Simulation summary

Compound	Symmetry	Case	Functional	Remark	Result
amorphous In-Ga-Zn oxide (In:Ga:Zn = 2:1:2)	-	H atom (neighbours Zn at 1.62 Å (which has 3 O), In at 2.06 Å (4 O); nearest O at 2.48 and 2.49 Å) at interstitial H (charge -1; as H on metal; nearest metals Zn at 1.6 Å, In at 2.1 Å, Zn at 2.5 Å, Ga at 2.5 Å and Zn at 3.2 Å)	r²SCAN	such values missed their lab check, which had only other elements; a learned potential made the glass; usually not the lowest form at this charge; includes a lasting rearrangement of the glass	NQCC C_Q for ²H 0.061 MHz; ηQ 0.29
indium zinc oxide (amorphous, 1 In per 3 Zn)	-	O atom (bonded to 4 Zn; to 1 In and 3 Zn without the defect; 3.00 Å from the defect) at an O vacancy (charge 0; the missing O was bonded to 1 In and 3 Zn; nearest metals In at 1.7 Å, Zn at 1.8 Å, Zn at 1.9 Å, Zn at 2.3 Å and Zn at 3.4 Å)	r²SCAN	not checked against measurements; a learned potential made the glass; with the core hole its sign may differ	O 1s binding energy shift in the initial-state approximation, relative to the O mean in the pristine film -0.52 eV; initial-state O 1s core-level shift (CLS) from the same atom's binding energy in the pristine structure -0.10 eV
α-quartz GeO2	P3121	F on O's site, charge 0, spin 1/2, about C1 symmetry, nucleus: O with 2 Ge at 1.73 to 1.76 Å, 3.42 Å from the atom with the most spin	PBEsol on HSE06 geometries	this charge is never the stable one	a_iso(¹⁷O) -21.2 MHz; ¹⁷O axial hyperfine parameter b with A∥ = a + 2b -0.67 MHz; ¹⁷O NQCC -7.45 MHz; integrated spin magnetization in the atom's Voronoi volume 0.014 electrons
rhombohedral GeTe	-	point defect Au_i	r2SCAN+rVV10	-	Bader charge on Au for defect charge state q = +1 -0.39 e
isolated Mo adatom on W(110) whose top layer contains Sn at a fraction of 1/4	-	-	r2SCAN+rVV10	the added element's arrangement is assumed	nearest-neighbour distance to W at the preferred adsorption site 2.47 angstrom; elevation above the unadsorbed surface's outermost atom at the energetically lowest site 1.23 angstrom; Bader charge at the lowest-energy site -0.08 e; absolute Hirshfeld spin moment of the adatom at its most stable site 0.00 Bohr magnetons
isolated neutral Ti–In diatomic system	-	lowest-energy spin-unrestricted solution found	scalar-relativistic r2SCAN	-	net number of unpaired electrons at 2.4 Å 5
gaseous SnH3I	-	name: trihydridoiodotin	ωB97M-V//ωB97X-D3(BJ)	not checked against measurements	first vertical ionization energy 9.45 eV; adiabatic ionization energy 9.10 eV; electron affinity (adiabatic) 0.92 eV
amorphous Si4O5N2	-	one Ne atom, at one cell's lowest site, centred 2.74 Å from the nearest atom of the undisturbed glass, closest contact Ne to O 2.77 Å	r2SCAN+rVV10	not checked against measurements; a learned potential made the glass	insertion energy (from the gas phase, negative when bound) -0.15 eV; change in zero-point energy on dissolution 0.01 eV
reactant complex of the gas-phase abstraction Ru(cymene)(tmm) + OH → Ru(cyclo[C(C(CH3)2)CHCHC(CH3)CHCH])(tmm) + H2O	-	doublet; cymene: p-cymene, tmm: trimethylenemethane	ωB97M-V//ωB97X-D3(BJ)	not checked against measurements	H(298 K) − ΣH(free reactants, 298 K) -140.6 kJ mol⁻¹
outward O diffusion at Ru(0001)	-	least tightly bound of 3 adsorbed O per cell (5.2 per nm²), returning to its most stable surface site from its most stable site up to 2.15 Å below, with the others kept on the surface	RPBE on rescaled rev-vdW-DF2 geometries	not checked against measurements	effective barrier for the overall process, ZPE not included 0.75 eV
a-Al2O3 on a-InGaZnO4	-	Zn atom (bonded to 4 O at 2.02 to 2.13 Å; 3.7 Å from the defect's centre; 1.9 Å into the amorphous InGaZnO4 from the interface) at C on O's site with added H (charge +4; spin moment 1 μB; 0.4 Å into the amorphous InGaZnO4 from the interface) in a stack	HSE	one small model of the interface; includes a wider rearrangement of the stack; atoms move off their sites; a lower structure may be missing	ground-state Zn partial charge from intrinsic atomic orbitals 1.47 e
amorphous Al2O3 with 7.2 OH per nm²	-	reaction O-H* + Mo(NtBu)2(NMe2)2 → O-Mo(NtBu)2(NMe2)* + HNMe2 (Mo(NtBu)2(NMe2)2 = bis(tert-butylimido)bis(dimethylamido)molybdenum) at a full inhibitor layer of (dimethylamino)trimethylsilane (bound by SiMe3(NMe2) + H* → SiC3H9* + C2H7N; 2.7 per nm²), less one molecule per cell,, 1.11 nm² cell	HSE06-D3(BJ)//r2SCAN+rVV10	not checked against measurements; from a constrained structure, not a true saddle; one patch of a glass that a learned potential made; the slab has a lower form; the true top may be higher	apparent barrier (transition state vs. separated reactants) -0.30 eV; inhibitor-induced shift in transition-state energy (inhibited minus uninhibited surface, each at its best site) 0.90 eV
HBr on the Si(100)-(2×1):F surface, one F on every dimer atom	-	non-dissociative adsorption, θ = 0.85 nm⁻²	r2SCAN+rVV10	not checked against measurements	adsorption energy E_ads (negative = exothermic) -0.22 eV
In-Ga-Zn oxide (amorphous, 1:1:4 metal atomic ratio)	-	Ga atom (bonded to 4 O; 3.43 Å from the defect) at interstitial H (charge -1; as H on metal; nearest metals Zn at 1.6 Å, Zn at 1.8 Å, In at 2.9 Å, Zn at 3.0 Å and In at 3.3 Å)	LAK on r2SCAN geometries	such values missed their lab check; a learned potential made the glass; usually not the lowest form at this charge	C_Q(⁷¹Ga) -18.0 MHz
amorphous WO3 surface bearing 4.1 OH groups per square nanometer, a model of the native oxide on W metal	-	reaction O-[C3H9Si]* + MoCl5 → O-MoCl4* + [C3H9Si]Cl at a full inhibitor layer of (dimethylamino)trimethylsilane (bound by SiMe3(NMe2) + H* → SiC3H9* + C2H7N; 2.7 per nm²), in-plane cell area 1.46 nm²	optB88-vdW//r2SCAN+rVV10	not checked against measurements; a surface atom is drawn up, over an unknown barrier; an unconfirmed saddle; one patch of a glass that a learned potential made	apparent barrier (transition state vs. separated reactants) 1.58 eV; ΔE‡ (from the adsorbed state) 2.22 eV
a-SiO2 in the dried state (surface concentration of free OH: 1.4/nm²) with Si sites that are strained and exposed	-	reaction GeCl4 → GeCl3* + Cl* (opening one of the surface's Si-O bonds), in-plane cell area 1.45 nm²	r2SCAN+rVV10	not checked against measurements; one patch of a glass that a learned potential made; the slab has a lower form	ΔE, separated reactants → adsorbed products -1.02 eV
borophosphosilicate glass with three B and two P to 14 Si (modelled as Si28B6P4O75)	-	reaction Si-O + HF → Si-F + H-O of one molecule with one Si-O bond, at one 1.63 Å bond picked for a low transition state, with the attacked Si bonded to 4 O, and the leaving O to 2 Si at an angle of 126° to the bond	rev-vdW-DF2 on r2SCAN+rVV10 geometries	not checked against measurements; the glass is a bond-switching model	pre-reactive complex energy relative to the separated reactants (free molecule and empty glass) -0.18 eV
clean (110) surface of molybdenum in comparison with amorphous SiO2 bearing 4.1 OH per square nanometer	-	initial uptake of Mo(CO)6 after the inhibitor pivalic acid (100 Pa; a full layer wherever it stays), gas-phase precursor at a pressure of 10 Pa	transition-state theory on optB88-vdW//r2SCAN+rVV10 (no better than guessing on published processes)	r2SCAN+rVV10 missed its lab check on sticking probabilities; first steps on ideal surfaces, not a film's selectivity; one patch of a glass that a learned potential made; the limits are for a further step that takes 1 s or no time; the slab has a lower form; this approach missed its lab check on selectivity; uptake on Mo(110) is rough	lower estimate of log10 of the relative uptake rate, Mo(110) vs. SiO2, at T = 150 °C -19.3; upper limit of log10(R_Mo(110)/R_SiO2) for uptake at 150 °C -9.2
Pd2Si	P-62m	jump of one host Pd atom into a neighboring Pd vacancy, migration path within the Pd 3f sublattice, length 2.97 Å, fractional vector [0.26, -0.26, 0]	RPBE + a wind-force scattering model	the same calculation in r2SCAN missed its lab check; the crystal distorts easily, so it may depend on the cell; may depend on the cell's size; its sign is often wrong in transition metals	K (= Z*w·ρ, j ∥ jump direction, negative along the electron flow) -144 μΩ-cm
InGaZnO4:Al (R3m, 25% substitution on the In site, [Al] = 3.1×10²¹ cm⁻³)	-	crystal with separate Ga and Zn layers, neutral dopants in a periodic supercell, undoped r2SCAN lattice parameters, without SOC	r²SCAN	not checked against measurements	conduction band velocity renormalization v/v_undoped at the nominal Fermi level for one electron per dopant (corrected for Brillouin-zone folding) 0.96; Bloch spectral weight of the unfolded CB where EF would lie if each dopant donated one electron 95 %; Al character of the conduction band at the Fermi level corresponding to one electron per dopant 1.2 %; replaced-atom character of the undoped conduction band at the energy corresponding to a filling of one electron per dopant 6.0 %
O_i in a-In-Ga-Zn-O (In:Ga:Zn = 1:1:2)	-	-	HSE06 (relaxed in HSE06)	a learned potential made the glass; not checked against measurements, and a related check on crystals missed	standard deviation of the ε(0/-2) transition level across defect sites 0.24 eV; standard deviation of the ε(0/-1) transition level across defect sites 0.39 eV; standard deviation of the ε(-1/-2) transition level across defect sites 0.20 eV; intersite standard deviation of the height of the (0/-2) level above the top of the valence band 0.27 eV; intersite standard deviation of the height of the (0/-1) level above the top of the valence band 0.42 eV; intersite standard deviation of the height of the (-1/-2) level above the top of the valence band 0.21 eV
C atom detachment from a C6* chain to give CCCCC* + C* on Rh(111)	-	chain-C6: a chain of bare carbon atoms	r2SCAN+rVV10//rev-vdW-DF2	the same calculation in rev-vdW-DF2 missed its lab check; the slab's lower magnetic state isn't used	forward barrier Ea,fwd, referenced to the adsorbed reactant 1.16 eV
the reaction CH3Br* → CH3* + Br* on Al-terminated γ-TiAl(110)	-	-	optB88-vdW//rev-vdW-DF2	the same calculation in rev-vdW-DF2 missed its lab check	forward barrier Ea,fwd, referenced to the adsorbed reactant 0.65 eV; TS energy vs. gas-phase reactant 0.24 eV
bare Cu(111) slab	-	reaction Mo(NMe2)4 → C8H23MoN4* + H* (by C-H scission; Mo(NMe2)4 = tetrakis(dimethylamido)molybdenum), surface cell area 0.88 nm², p = 10 Pa	transition-state theory on optB88-vdW//r2SCAN+rVV10	r2SCAN+rVV10 missed its lab check on sticking probabilities; assumes that the H is carried off; crowded by its periodic images; with estimated vibrations	log10 of net reaction events per site per second at 150 °C, disregarding competing reactions 4.0; log10 of net reaction events per site per second at 250 °C, disregarding competing reactions 2.9; log10 of net reaction events per site per second at 350 °C, disregarding competing reactions 1.9; log10 of net reaction events per site per second at 450 °C, disregarding competing reactions 1.1
dissociative attachment process e + WSCl → S⁻ + WCl in the gas phase	-	-	B2GP-PLYP-D3(BJ)//ωB97X-D3(BJ)	not checked against measurements	thermochemical threshold at 0 K 3.72 eV
freestanding (011)-oriented ZrO2 thin film 6 cation layers thick, cut from the ferroelectric orthorhombic Pca2_1 phase	-	P ∥ c, OH⁻(ads) on the P+ face and H⁺(ads) on the P− face, 1 of each per 38 Å² cell	one-shot HSE06 on r2SCAN+rVV10 orbitals and geometries	not checked against measurements; sensitive to the arrangement of H; the k-mesh can miss a band edge	ionization energy at the positive polar face 7.65 eV; E_vac − E_VBM at the negative polar surface 6.63 eV; E_vac − E_CBM at the positive polar face 2.57 eV; electron affinity E_vac − EC on the side with negative bound polarization charge 1.54 eV; calculated energy band gap (counting any surface states) 5.08 eV
gas-phase dissociation Ir(CNMe)⁻ → Ir⁻ + CNMe	-	CNMe: methyl isocyanide	ωB97M-V//ωB97X-D3(BJ)	not checked against measurements; unsure, as CCSD(T) disagrees; includes a large, rough spin-orbit shift	reaction energy for dissociation at 0 K 1.66 eV
aqueous-phase [RuO(OH)4]	-	distorted square-pyramidal geometry, singlet state	B3LYP-D4/C-PCM with no outer waters	-	distance from the most positive H to its bonded O atom 0.976 angstrom; zero-point energy (ZPE) 158.2 kJ mol⁻¹; Ru coordination number 5
Rb2Au3	Immm	structure optimized with r2SCAN, axes chosen so that c > b > a	r2SCAN + Boltzmann transport with a constant mean free path	not checked against measurements	three-axis average of the transverse orbital MR at a field-mean free path product of 100 T nm 1.0 %; three-axis average of the transverse orbital MR at a field-mean free path product of 1000 T nm 24 %; orbital Δρ/ρ (B ∥ I, three-axis average, Bℓ = 100 T nm) 0.47 %; orbital Δρ/ρ (B ∥ I, three-axis average, Bℓ = 1000 T nm) 8.7 %
4H-SiC	-	point defect V_C, most stable configuration of each charge state	HSE	not checked against measurements	hydrostatic strain-induced shift in formation energy for charge state q = +2 at ΔV/V = -1.5%, with EF at the valence band maximum -10 meV; hydrostatic strain-induced shift in formation energy for charge state q = +2 at ΔV/V = +1.5%, with EF at the valence band maximum 0 meV; formation energy at -2% (001) biaxial strain relative to the unstrained crystal, charge state +2, Fermi level at the valence band maximum 51 meV; formation energy at +2% (001) biaxial strain relative to the unstrained crystal, charge state +2, Fermi level at the valence band maximum 161 meV; E_form(ε = -1%) − E_form(ε = 0), uniaxial σ ∥ [100], q = +2, EF = EV, lowest-energy orientation 119 meV; E_form(ε = +1%) − E_form(ε = 0), uniaxial σ ∥ [100], q = +2, EF = EV, lowest-energy orientation 73 meV
surface reaction NH3(ads) + I(ads) → NH2(ads) + HI(ads) on Ir(111)	-	-	harmonic transition-state theory on optB88-vdW//rev-vdW-DF2	the same calculation in rev-vdW-DF2 missed its lab check on barriers; no saddle, and the path may rise further	log10 of the site-normalized forward rate constant in s⁻¹ at unit coverages, 200 °C -12.4; log10 of the site-normalized forward rate constant in s⁻¹ at unit coverages, 300 °C -7.7; log10 of the site-normalized forward rate constant in s⁻¹ at unit coverages, 400 °C -4.5; log10 of the backward rate constant in site⁻¹ s⁻¹ at 300 °C and unit coverages 9.0
gas-phase reaction Co(SiCl3)(CO)4 → Co(CO)4 + SiCl3	-	-	CCSD(T)//PBE0-D3(BJ)	not checked against measurements; a large T1 diagnostic	DH_298 (bond dissociation enthalpy) 270.4 kJ mol⁻¹